DFT results

We ran LAK on r²SCAN geometries on a Ga atom (neighbours O at 1.82, 1.86 and 1.94 Å; nearest metal Zn at 2.83 Å; 1.87 Å from the defect) with the most spin in its sphere at an O vacancy (charge +1; the missing O was bonded to 1 Ga and 2 Zn; nearest metals Ga at 1.9 Å, Zn at 2.3 Å, Zn at 2.3 Å, Zn at 3.1 Å and In at 3.7 Å) in low-density non-crystalline InGaZnO$_4$ (mass density 5.24 g/cm³) (remark: not checked against measurements; a learned potential made the glass; the isotropic part lacks core polarization; this form is never the stable one in HSE06) and found that its Fermi contact term of the ⁶⁹Ga nucleus is 2852 MHz, its gallium-69 principal hyperfine value of least magnitude is 2776 MHz, its intermediate-magnitude ⁶⁹Ga A-tensor principal component is 2778 MHz and its principal ⁶⁹Ga hyperfine coupling constant of largest magnitude is 3002 MHz.

When a Ga atom (neighbours O at 1.83, 1.87, 1.87 and 1.88 Å; nearest metal Ga at 2.97 Å; 4.08 Å from the defect) at an O vacancy holding one H (charge 0; as H on metal; the missing O was bonded to 3 Ga; nearest metals Ga at 2.2 Å, Ga at 2.4 Å, Ga at 2.6 Å, Ga at 3.1 Å and Ga at 3.3 Å) in amorphous form of Ga$_2$O$_3$ is calculated with LAK on r²SCAN geometries (remark: not checked against measurements; a learned potential made the glass; the isotropic part lacks core polarization; this form is never the stable one in HSE06), the Fermi contact term of the ⁶⁹Ga nucleus is 35.7 MHz, the gallium-69 principal hyperfine value of least magnitude is 33.1 MHz, the intermediate-magnitude ⁶⁹Ga A-tensor principal component is 33.4 MHz and the principal ⁶⁹Ga hyperfine coupling constant of largest magnitude is 40.7 MHz.

When a Ga atom (neighbours O at 1.87, 1.94, 2.02 and 2.04 Å; H at 1.68 Å; nearest metal Ga at 3.02 Å; 1.68 Å from the defect) at an O vacancy holding one H (charge 0; as H on metal; the missing O was bonded to 3 Ga; nearest metals Ga at 1.5 Å, Ga at 1.8 Å, Ga at 2.1 Å, Ga at 3.2 Å and Ga at 3.7 Å) in non-crystalline Ga-Zn oxide of metal composition Ga:Zn = 5:1 is calculated with HSE06 on r²SCAN geometries (remark: not checked against measurements; a learned potential made the glass; this method's Ga and In couplings were 30 to 70% too small in two measured radicals; the isotropic part lacks core polarization; this form is never the stable one in HSE06), the Fermi contact term of the ⁶⁹Ga nucleus is 414 MHz, the gallium-69 principal hyperfine value of least magnitude is 389 MHz, the intermediate-magnitude ⁶⁹Ga A-tensor principal component is 390 MHz and the principal ⁶⁹Ga hyperfine coupling constant of largest magnitude is 462 MHz.